Simulation summary

Compound  Space group  System  Method  Remark  Result  observed
NiKFr$_{2}$F$_{6}$  I4/mmm  neutral Ni$_{i}$, 30-atom cell  DFT (PBEsol)  doubtful: the moment doesn't fit the electron count, so bands are partly filled on this k-mesh  theoretical width of the largest electronic gap close to E$_{F}$ 0.970 eV; theoretical energy gap between occupied and unoccupied states 0.000 eV  -
GeBi2Sb2Te7  P-3m1  -  HSE06 hybrid DFT  -  theoretical width of the largest electronic gap close to E$_{F}$ 0.745 eV; theoretical energy gap between occupied and unoccupied states 0.745 eV  -
copper(I) tetracyanoborate (CuBC$_{4}$N$_{4}$)  P$\bar{4}$3m  Cl$_{C}$, 1 in 16  r2SCAN meta-GGA  -  theoretical width of the largest electronic gap close to E$_{F}$ 1.682 eV; theoretical energy gap between occupied and unoccupied states 1.682 eV  -
InGa6AlP8  P1  neutral P vacancy (site 4 of 8), 32-atom cell  HSE06 hybrid DFT  -  theoretical width of the largest electronic gap close to E$_{F}$ 0.389 eV; theoretical energy gap between occupied and unoccupied states 0.000 eV  -
zinc-blende GaSb  F-43m  Li substituting for Ga, 1 in 16  HSE06 hybrid DFT  -  theoretical width of the largest electronic gap close to E$_{F}$ 0.779 eV; theoretical energy gap between occupied and unoccupied states 0.000 eV  undoped GaSb (zincblende, F-43m): band gap 0.73 eV (300 K)
zinc telluride (ZnTe)  F$\bar{4}$3m  zinc-site vanadium, 6.25% V  HSE06 hybrid DFT  -  theoretical width of the largest electronic gap close to E$_{F}$ 1.022 eV; theoretical energy gap between occupied and unoccupied states 0.680 eV; total spin moment m$_{s}$ of the cell 3 μB; largest atomic spin magnetic moment 2.632 μB  undoped ZnTe (F-43m): band gap 2.26 eV (298 K)
ZrHfSSe$_{3}$  -  neutral v$_{Zr}$ in a sheet, 48-atom cell  HSE06 hybrid DFT  -  theoretical width of the largest electronic gap close to E$_{F}$ 1.625 eV; theoretical energy gap between occupied and unoccupied states 1.625 eV  -
palmierite-type barium orthovanadate  -  P$_{O}$ (5-fold site), 12.5% P  r2SCAN meta-GGA  -  theoretical width of the largest electronic gap close to E$_{F}$ 1.306 eV; theoretical energy gap between occupied and unoccupied states 0.433 eV  undoped Ba3V2O8 (rhombohedral, R-3m): optical gap 4.0 eV (fundamental absorption boundary, optical absorption)
magnesium telluride (MgTe)  R3m  -  DFT-LDA  -  theoretical width of the largest electronic gap close to E$_{F}$ 2.243 eV; theoretical energy gap between occupied and unoccupied states 2.243 eV  MgTe (phase not stated): band gap 3.5 eV (approximate)
Na2CdSTe  P3m1  -  HSE06 hybrid DFT  -  theoretical width of the largest electronic gap close to E$_{F}$ 2.224 eV; theoretical energy gap between occupied and unoccupied states 2.224 eV  -
Al$_{3}$In$_{5}$P$_{7}$Sb  Pm  As$_{P}$ (site 7 of 7), 1 in 14  DSH  -  theoretical width of the largest electronic gap close to E$_{F}$ 1.406 eV; theoretical energy gap between occupied and unoccupied states 1.406 eV  -
ZrLa$_{2}$CaO$_{6}$  R3  Ce$_{La}$ (site 2 of 2), 1 in 6  r2SCAN meta-GGA  -  theoretical width of the largest electronic gap close to E$_{F}$ 3.228 eV; theoretical energy gap between occupied and unoccupied states 1.132 eV  -
MnLi$_{2}$F$_{5}$  C2/c  neutral v$_{F}$ (next to 3 Li and 1 Mn), 32-atom cell  DD-r2SCANH  doubtful  theoretical width of the largest electronic gap close to E$_{F}$ 5.366 eV  -
SnSi5N8  Pm  neutral N vacancy (site 4 of 8), 28-atom cell  DFT (PBEsol)  doubtful: the moment doesn't fit the electron count, so bands are partly filled on this k-mesh  theoretical width of the largest electronic gap close to E$_{F}$ 1.391 eV; theoretical energy gap between occupied and unoccupied states 0.000 eV  -
Ba$_{4}$SiCl$_{4}$  C2/m  -  r2SCAN meta-GGA  -  theoretical width of the largest electronic gap close to E$_{F}$ 0.489 eV; theoretical energy gap between occupied and unoccupied states 0.489 eV  -
potassium manganese fluoride (KMnF$_{3}$)  I4/mcm  Cu$_{Mn}$, 1 in 8  HISS  doubtful  theoretical width of the largest electronic gap close to E$_{F}$ 3.973 eV  -
Ti$_{2}$Hf$_{3}$S$_{2}$Se$_{8}$  C2/m  neutral S$_{Se}$ (site 3 of 4), 45-atom cell  HSE06+D3(BJ)  -  theoretical width of the largest electronic gap close to E$_{F}$ 0.758 eV; theoretical energy gap between occupied and unoccupied states 0.758 eV  -
ZnHg$_{3}$CdS$_{5}$  Cm  neutral Hg$_{i}$, 30-atom cell  r2SCAN+D3(BJ)-ATM  -  theoretical width of the largest electronic gap close to E$_{F}$ 0.366 eV; theoretical energy gap between occupied and unoccupied states 0.366 eV  -
AgNa$_{2}$SbBr$_{6}$  R3  neutral v$_{Br}$ (site 2 of 2), 30-atom cell  HSE06 hybrid DFT  -  theoretical width of the largest electronic gap close to E$_{F}$ 1.440 eV; theoretical energy gap between occupied and unoccupied states 1.440 eV; total spin moment m$_{s}$ of the cell 1 μB; largest atomic spin magnetic moment 0.427 μB  -
beta-silicon nitride  -  Ir$_{Si}$, 1 in 18  DFT (PBEsol)  doubtful  theoretical width of the largest electronic gap close to E$_{F}$ 0.914 eV  undoped Si3N4 (amorphous): band gap 5.0 eV (approximate value)
LaAuS2  Pbcm  neutral Cu interstitial, 32-atom cell  HSE06 hybrid DFT  -  theoretical width of the largest electronic gap close to E$_{F}$ 1.972 eV; theoretical energy gap between occupied and unoccupied states 0.000 eV  -
K2CdSnS4  C2  neutral K interstitial, 32-atom cell  HSE06 hybrid DFT  -  theoretical width of the largest electronic gap close to E$_{F}$ 1.778 eV; theoretical energy gap between occupied and unoccupied states 0.606 eV; total spin moment m$_{s}$ of the cell 1 μB; largest atomic spin magnetic moment 0.196 μB  undoped K2CdSnS4 (monoclinic): band gap 2.2 eV
SrPbTeO6  P312  neutral O vacancy, 27-atom cell  evGW0@r2SCAN  -  theoretical width of the largest electronic gap close to E$_{F}$ 3.811 eV; theoretical energy gap between occupied and unoccupied states 3.811 eV  -
cobalt(III) chloride (CoCl$_{3}$)  -  neutral v$_{Cl}$ in a sheet, 32-atom cell  HISS  -  theoretical width of the largest electronic gap close to E$_{F}$ 1.945 eV; theoretical energy gap between occupied and unoccupied states 1.171 eV; total spin moment m$_{s}$ of the cell 3 μB; largest atomic spin magnetic moment 2.199 μB  -
SnCuRhTi  F$\bar{4}$3m  -  revPBE0  -  theoretical width of the largest electronic gap close to E$_{F}$ 0.901 eV; theoretical energy gap between occupied and unoccupied states 0.901 eV  -
In$_{2}$Cd$_{3}$GeO$_{8}$  P1  Ga$_{Cd}$ (site 1 of 3), 1 in 6  HSE06 hybrid DFT  -  theoretical width of the largest electronic gap close to E$_{F}$ 1.541 eV; theoretical energy gap between occupied and unoccupied states 0.000 eV  -
In$_{2}$Cs$_{4}$S$_{5}$  P$\bar{1}$  Rb$_{Cs}$ (3-fold site), 1 in 16  RS-DDH  -  theoretical width of the largest electronic gap close to E$_{F}$ 4.152 eV; theoretical energy gap between occupied and unoccupied states 4.152 eV  -
AlGa$_{3}$As$_{4}$  R3m  -  r2SCAN meta-GGA  -  theoretical width of the largest electronic gap close to E$_{F}$ 1.134 eV; theoretical energy gap between occupied and unoccupied states 1.134 eV  Ga0.75Al0.25As (alloy, F-43m): band gap 1.81 eV (film, 300 K, direct, reflectivity)
NiMg$_{2}$O$_{4}$  Imma  Pt$_{Ni}$, 1 in 4  DD-r2SCANH  -  theoretical width of the largest electronic gap close to E$_{F}$ 1.864 eV; theoretical energy gap between occupied and unoccupied states 1.864 eV  -
Zn$_{2}$CaP$_{2}$  P$\bar{3}$m1  Te$_{P}$, 1 in 12  r2SCAN meta-GGA  -  theoretical width of the largest electronic gap close to E$_{F}$ 1.098 eV; theoretical energy gap between occupied and unoccupied states 0.000 eV  -
Pd$_{5}$Na$_{10}$S$_{9}$O  P1  far pair  HSE06 hybrid DFT  -  theoretical width of the largest electronic gap close to E$_{F}$ 2.112 eV; theoretical energy gap between occupied and unoccupied states 2.112 eV  -
ZrRb$_{2}$ClBr$_{5}$  I4mm  S$_{Cl}$, 1 in 4  HSE06 hybrid DFT  doubtful: the cell's symmetry or starting geometry may have kept it from a lower structure  theoretical width of the largest electronic gap close to E$_{F}$ 2.827 eV; theoretical energy gap between occupied and unoccupied states 0.000 eV  -